We ran BLYP on Ca2Co3Au (R-3m) (+2% equibiaxial strain in (10-10)) and found that its density of states within about 0.2 eV of the Fermi level is 0.822 states/eV per atom, its spin polarisation near the Fermi level is -56.88 % and its largest spin moment on one atom is 1.423 μB.
We ran DFT-r2SCAN on TiS (P6_3/mmc) (under uniaxial strain of -3.6% in the [1-100] direction, other dimensions fixed) and found that its density of states within about 0.2 eV of the Fermi level is 0.492 states/eV per atom, its mean Fermi velocity is 2.863 10⁵ m/s, its energy relative to the unstrained cell is 12.46 meV/atom and its uniaxial stress, positive in tension is -8.393 GPa.
When CdPt5P (P4/mmm) (using the MgPt5P cell parameters) is calculated with vdW-DF-C09, the density of states within about 0.2 eV of the Fermi level is 0.450 states/eV per atom.
We ran DFT-PBEsol on Mn2CoGa (F-43m) (+1.2% equibiaxial strain in (001)) (remark: doubtful) and found that its density of states within about 0.2 eV of the Fermi level is 0.303 states/eV per atom, its mean Fermi velocity is 1.729 10⁵ m/s, its spin polarisation near the Fermi level is 77.92 %, its largest spin moment on one atom is 2.626 μB, its energy relative to the unstrained cell is 2.340 meV/atom and its mean in-plane stress, positive in tension is 2.765 GPa.
When Ag7Sn (Fm-3m) is calculated with HSE12, the density of states within about 0.2 eV of the Fermi level is 0.242 states/eV per atom.
We ran DFT (LDA) on Ta2WN3 (Amm2) and found that its density of states within about 0.2 eV of the Fermi level is 0.348 states/eV per atom.
When TaMo5 (Cmmm) (at 5 GPa) is calculated with WC, the density of states within about 0.2 eV of the Fermi level is 0.505 states/eV per atom.
When Sc3Sb2Se (Immm) ([100] axis strained uniaxially by -1.2%) is calculated with DFT-r2SCAN, the density of states within about 0.2 eV of the Fermi level is 0.366 states/eV per atom, the energy relative to the unstrained cell is 1.029 meV/atom and the uniaxial stress, positive in tension is -1.197 GPa.
When MgNi2Ga (P4/mmm) is calculated with TM, the density of states within about 0.2 eV of the Fermi level is 0.543 states/eV per atom and the mean Fermi velocity is 4.648 10⁵ m/s.
We ran DFT (LDA) on SnGe2Si5 (P3m1) and found that its density of states within about 0.2 eV of the Fermi level is 0.116 states/eV per atom.
When CaPdAlGe (R3m) is calculated with r2SCAN+D3(BJ)-ATM, the density of states within about 0.2 eV of the Fermi level is 0.507 states/eV per atom, the mean Fermi velocity is 5.201 10⁵ m/s, the Drude plasma energy (mean over directions) is 4.725 eV, the Drude plasma energy (in the basal plane) is 4.931 eV, the Drude plasma energy (along c) is 4.282 eV and the resistivity times mean free path, ρλ (mean over directions) is 13.44 10⁻¹⁶ Ω m².
We ran LAK on W2NiAl3 (R-3m) (-3% uniaxial strain along [0001]) and found that its density of states within about 0.2 eV of the Fermi level is 0.364 states/eV per atom.
When LaPd2Al3 (P6/mmm) is calculated with DFT (LDA), the density of states within about 0.2 eV of the Fermi level is 0.469 states/eV per atom.
We ran DFT-r2SCAN on SrLaZn2Ga2 (P-3m1) and found that its density of states within about 0.2 eV of the Fermi level is 0.459 states/eV per atom, its Drude plasma energy (mean over directions) is 3.496 eV, its Drude plasma energy (in the basal plane) is 3.487 eV, its Drude plasma energy (along c) is 3.514 eV, its resistivity times mean free path, ρλ (mean over directions) is 20.44 10⁻¹⁶ Ω m² and its resistivity times mean free path, ρλ (in the basal plane) is 21.29 10⁻¹⁶ Ω m².
We ran DFT-HSE06 on Pt5SnP (P4/mmm) and found that its density of states within about 0.2 eV of the Fermi level is 0.284 states/eV per atom.
We ran WC on L12 TaCo3 (Pm-3m) and found that its density of states within about 0.2 eV of the Fermi level is 0.952 states/eV per atom and its mean Fermi velocity is 2.616 10⁵ m/s.